First-principles data

With DFT-PBEsol, we obtain for a neutral S antisite on the Hg site (SHg) (site 1 of 6) in Hg6STe5 (P3m1, No. 156) (36-atom cell) (remark: doubtful: the moment doesn't fit the electron count, so bands are partly filled on this k-mesh) a net spin magnetisation per cell of 1.784 μ_B and a maximum local spin moment of 0.379 μ_B.

Calculations on a neutral Sn self-interstitial (Sn(i)) in stannite copper cobalt tin sulfide (32-atom cell) with DFT-PBEsol (remark: doubtful) yield a net spin magnetisation per cell of 2.047 μ_B.

Calculations on a neutral Y antisite on the Ta site (YTa) (site 2 of 2) in LaYTa2O8 (P2, No. 3) (24-atom cell) with vdW-DF-cx yield a net spin magnetisation per cell of 0.002 μ_B and a maximum local spin moment of 0.000 μ_B.

Calculations on a neutral missing Si atom (VSi) (site 1 of 2) in HfGeSi2O8 (C2, No. 5) (24-atom cell) with DFT-PBEsol yield a net spin magnetisation per cell of 4 μ_B and a maximum local spin moment of 0.573 μ_B.

With PBE+D3(BJ), we obtain for C substituting for N (site 4 of 4) in Ge2SiN4 (R3m) (6.25% C) (remark: doubtful) a net spin magnetisation per cell of 0.369 μ_B and a maximum local spin moment of 0.100 μ_B.

With DFT-PBE, we obtain for a neutral Mn antisite on the In site (MnIn) in pyrochlore In2Mn2O7 (44-atom cell) a net spin magnetisation per cell of 28 μ_B and a maximum local spin moment of 3.901 μ_B.

Calculations on a neutral missing Sc atom (VSc) (site 1 of 2) in ordered Sc0.6Al0.4N (R-3m, No. 166) (40-atom cell) with DFT (LDA) yield a net spin magnetisation per cell of 1.027 μ_B and a maximum local spin moment of 0.151 μ_B.

Calculations on substitutional Ti on the Bi site (TiBi) (site 2 of 2) in ZnBi2SnO6 (R3, No. 146) (1 in 8) with optB88-vdW yield a net spin magnetisation per cell of 1 μ_B and a maximum local spin moment of 0.755 μ_B.

With DFT (r2SCAN), we obtain for substitutional P on the O site (PO) (4-fold site) in ordered Hf0.25Ti0.25Zr0.5O2 (Fmm2, No. 42) (1 in 16) a net spin magnetisation per cell of 1 μ_B and a maximum local spin moment of 0.357 μ_B.

With PBE+D3(BJ), we obtain for a neutral Se antisite on the W site (SeW) (next to 3 S and 3 Se) in WSeS (tungsten sulfoselenide) (P-6m2, No. 187) (36-atom cell) (remark: doubtful) a net spin magnetisation per cell of 0.404 μ_B and a maximum local spin moment of 0.114 μ_B.

With RPBE, we obtain for a neutral missing Ge atom (VGe) in ordered Sn0.5Ge0.5O2 (P-421m, No. 113) (24-atom cell) a net spin magnetisation per cell of 4 μ_B and a maximum local spin moment of 0.616 μ_B.

With DFT-PBE, we obtain for a neutral missing Al atom (VAl) in ordered AlP0.5As0.5 (P-4m2, No. 115) (32-atom cell) (remark: doubtful: the moment doesn't fit the electron count, so bands are partly filled on this k-mesh) a net spin magnetisation per cell of 1.667 μ_B and a maximum local spin moment of 0.135 μ_B.

With DFT (r2SCAN), we obtain for neutral H at an interstitial site (H(i)) in zincblende gallium arsenide (F-43m, No. 216) (32-atom cell) a net spin magnetisation per cell of 0.926 μ_B and a maximum local spin moment of 0.189 μ_B.

With DFT-PBEsol, we obtain for a neutral Ge vacancy in B20 CoGe (P213) (32-atom cell) (remark: doubtful: the moment doesn't fit the electron count, so bands are partly filled on this k-mesh) a net spin magnetisation per cell of 4.697 μ_B and a maximum local spin moment of 0.553 μ_B.

Calculations on a neutral Sb-on-Ga antisite in zinc-blende GaSb (F-43m) (32-atom cell) with DFT-PBE (remark: doubtful) yield a net spin magnetisation per cell of 0.500 μ_B and a maximum local spin moment of 0.036 μ_B.

Calculations on Ga substituting for Ti in TiSi2O6 (C2) (1 in 4) with r²SCAN+D3(BJ)-ATM yield a net spin magnetisation per cell of 1 μ_B and a maximum local spin moment of 0.135 μ_B.